Calculated properties

compound & symmetry & system & functional & remark & result \\
\hline
Li2MgBr4 & Cmmm & Br vacancy, site 4g at 0.26 0 0 & DD-RSH-CAM & further charges may be stable & trap level E$_{t}$ − E$_{v}$ (+1/−1) 5.57 eV; trap depth E$_{c}$ − E$_{t}$ (+1/−1) 1.89 eV \\
triclinic Ba$_{3}$SrSb$_{2}$O$_{9}$ & P$\bar{1}$ & Sr$_{Ba}$ center, site 2i at 0.01 1.0 0.25 & r²SCAN with HSE06 band edges & - & trap level E$_{t}$ − E$_{v}$ (0/−2) 4.44 eV; trap depth E$_{c}$ − E$_{t}$ (0/−2) 0.68 eV \\
monoclinic K$_{2}$(OH)Br & P2$_{1}$/m & V$_{O}$ center & DD-RSH-CAM & further charges may be stable & trap level E$_{t}$ − E$_{v}$ (+2/0) 3.51 eV; trap depth E$_{c}$ − E$_{t}$ (+2/0) 4.21 eV \\
chalcopyrite-type CuPN$_{2}$ & - & N$_{i}$ center & hybrid DFT (HSE06) & - & trap level E$_{t}$ − E$_{v}$ (+1/−1) 1.44 eV; trap depth E$_{c}$ − E$_{t}$ (+1/−1) 1.85 eV; trap level E$_{t}$ − E$_{v}$ (−1/−2) 1.76 eV; trap depth E$_{c}$ − E$_{t}$ (−1/−2) 1.53 eV; trap level E$_{t}$ − E$_{v}$ (−2/−3) 2.84 eV; trap depth E$_{c}$ − E$_{t}$ (−2/−3) 0.45 eV \\
monoclinic RbBe$_{2}$P$_{3}$O$_{10}$ & C2/c & Al$_{Be}$ center & DD-RSH-CAM & - & trap level E$_{t}$ − E$_{v}$ (+1/−1) 7.69 eV; trap depth E$_{c}$ − E$_{t}$ (+1/−1) 3.11 eV \\
rhombohedral In$_{6}$WO$_{12}$ & R$\bar{3}$ & Nb$_{W}$ center & r²SCAN with HSE06 band edges & - & trap level E$_{t}$ − E$_{v}$ (+1/−1) 1.10 eV; trap depth E$_{c}$ − E$_{t}$ (+1/−1) 2.59 eV \\
trigonal HgCdTe$_{2}$ & P3m1 & Li$_{Hg}$ center & DD-RSH-CAM & - & trap level E$_{t}$ − E$_{v}$ (0/−1) 0.04 eV; trap depth E$_{c}$ − E$_{t}$ (0/−1) 0.82 eV \\
tetragonal Zn$_{2}$GeSiP$_{4}$ & I$\bar{4}$ & V$_{P}$ center & DD-RSH-CAM & - & trap level E$_{t}$ − E$_{v}$ (+1/0) 0.74 eV; trap depth E$_{c}$ − E$_{t}$ (+1/0) 1.21 eV; trap level E$_{t}$ − E$_{v}$ (0/−1) 1.17 eV; trap depth E$_{c}$ − E$_{t}$ (0/−1) 0.78 eV \\
orthorhombic GeS & Pnma & As on Ge's site & r²SCAN+rVV10 with HSE06 band edges & - & trap level E$_{t}$ − E$_{v}$ (+1/−1) 1.07 eV; trap depth E$_{c}$ − E$_{t}$ (+1/−1) 0.62 eV \\
triclinic Hg$_{2}$P$_{2}$O$_{7}$·2H$_{2}$O & P$\bar{1}$ & Hg$_{i}$ center & hybrid DFT (HSE06) & further charges may be stable & trap level E$_{t}$ − E$_{v}$ (+2/0) 2.10 eV; trap depth E$_{c}$ − E$_{t}$ (+2/0) 1.67 eV \\
Li7TaO6 & R3 & interstitial H & r²SCAN with HSE06 band edges & - & trap level E$_{t}$ − E$_{v}$ (+1/−1) 4.31 eV; trap depth E$_{c}$ − E$_{t}$ (+1/−1) 1.78 eV \\
monoclinic Y$_{2}$OS$_{2}$ & P2$_{1}$/c & V$_{S}$ center, site 4e at 0.42 0.22 0.47 & hybrid DFT (HSE06) & further charges may be stable & trap level E$_{t}$ − E$_{v}$ (+2/+1) 2.19 eV; trap depth E$_{c}$ − E$_{t}$ (+2/+1) 1.39 eV; trap level E$_{t}$ − E$_{v}$ (+1/0) 2.79 eV; trap depth E$_{c}$ − E$_{t}$ (+1/0) 0.79 eV \\
hexagonal antiperovskite Ba3SbN & P63/mmc & interstitial H & hybrid DFT (HSE06) & further charges may be stable & trap level E$_{t}$ − E$_{v}$ (+1/−1) 1.34 eV; trap depth E$_{c}$ − E$_{t}$ (+1/−1) 0.09 eV \\
rhombohedral Ba$_{3}$W$_{2}$O$_{9}$ & R$\bar{3}$m & V$_{O}$ center, site 18h at 0.16 0.84 0.56 & hybrid DFT (HSE06) & further charges may be stable; By its imaginary polar vibration the perfect crystal would distort at 0 K, and these numbers are for the undistorted form & trap level E$_{t}$ − E$_{v}$ (+2/+1) 3.68 eV; trap depth E$_{c}$ − E$_{t}$ (+2/+1) 0.45 eV; trap level E$_{t}$ − E$_{v}$ (+1/0) 3.84 eV; trap depth E$_{c}$ − E$_{t}$ (+1/0) 0.28 eV \\
orthorhombic Y$_{2}$ZnS$_{4}$ & Pnma & Y$_{i}$ center & hybrid DFT (HSE06) & further charges may be stable & trap level E$_{t}$ − E$_{v}$ (+3/+2) 2.16 eV; trap depth E$_{c}$ − E$_{t}$ (+3/+2) 1.23 eV; trap level E$_{t}$ − E$_{v}$ (+2/+1) 2.68 eV; trap depth E$_{c}$ − E$_{t}$ (+2/+1) 0.71 eV \\
orthorhombic Bi$_{3}$B$_{5}$O$_{12}$ & Pnma & Cl$_{O}$ center, site 4c at 0.34 0.25 0.15 & DD-RSH-CAM & - & trap level E$_{t}$ − E$_{v}$ (+1/−1) 4.65 eV; trap depth E$_{c}$ − E$_{t}$ (+1/−1) 1.26 eV \\
M-yttrium tantalate & - & V$_{O}$ center, site 8f at 0.24 0.47 0.21 & DD-RSH-CAM & - & trap level E$_{t}$ − E$_{v}$ (+2/+1) 4.23 eV; trap depth E$_{c}$ − E$_{t}$ (+2/+1) 2.75 eV; trap level E$_{t}$ − E$_{v}$ (+1/0) 4.66 eV; trap depth E$_{c}$ − E$_{t}$ (+1/0) 2.32 eV; trap level E$_{t}$ − E$_{v}$ (0/−1) 5.99 eV; trap depth E$_{c}$ − E$_{t}$ (0/−1) 1.00 eV \\
orthorhombic BaY$_{2}$Te$_{4}$ & Pnma & H$_{i}$ center & hybrid DFT (HSE06) & - & trap level E$_{t}$ − E$_{v}$ (+1/−1) 0.74 eV; trap depth E$_{c}$ − E$_{t}$ (+1/−1) 0.67 eV \\
HfSiO4 & I41/amd & P on Si's site next to a vacancy of Hf & hybrid DFT (HSE06) & the host may rearrange around P_Si–v_Hf(+1); P_Si–v_Hf can rearrange into a lower defect & trap level E$_{t}$ − E$_{v}$ (+1/−1) 1.43 eV; trap depth E$_{c}$ − E$_{t}$ (+1/−1) 5.81 eV \\
orthorhombic strontium hydroxide & Pnma & Li$_{Sr}$ center & DD-RSH-CAM & further charges may be stable & trap level E$_{t}$ − E$_{v}$ (0/−1) 3.04 eV; trap depth E$_{c}$ − E$_{t}$ (0/−1) 5.52 eV \\
rhombohedral Ba$_{2}$Zr$_{7}$O$_{16}$ & R$\bar{3}$ & F$_{O}$ center, site 18f at 0.01 0.27 0.96 & hybrid DFT (HSE06) & further charges may be stable & trap level E$_{t}$ − E$_{v}$ (+1/0) 5.01 eV; trap depth E$_{c}$ − E$_{t}$ (+1/0) 0.42 eV \\
tetragonal Sr$_{2}$GaNbO$_{6}$ & I4/m & La$_{Sr}$ center & r²SCAN with HSE06 band edges & further charges may be stable & trap level E$_{t}$ − E$_{v}$ (+1/0) 4.23 eV; trap depth E$_{c}$ − E$_{t}$ (+1/0) 0.73 eV \\
triclinic BaY$_{2}$Si$_{2}$O$_{7}$F$_{2}$ & P$\bar{1}$ & V$_{F}$ center, site 2i at 0.35 0.48 0.07 & r²SCAN with HSE06 band edges & further charges may be stable & trap level E$_{t}$ − E$_{v}$ (+1/0) 5.34 eV; trap depth E$_{c}$ − E$_{t}$ (+1/0) 1.59 eV; trap level E$_{t}$ − E$_{v}$ (0/−1) 6.14 eV; trap depth E$_{c}$ − E$_{t}$ (0/−1) 0.79 eV \\
orthorhombic Ga$_{2}$GeO$_{5}$ & Cmcm & Al$_{Ge}$ center & r²SCAN with HSE06 band edges & further charges may be stable & trap level E$_{t}$ − E$_{v}$ (0/−1) 1.38 eV; trap depth E$_{c}$ − E$_{t}$ (0/−1) 3.17 eV \\